{"formula": "NbO2 (20-1) surface", "sg": "C2/m", "case": "terminated by NbO over O", "xc": "r²SCAN", "surface energy per unit area [J/m^2]": 1.33}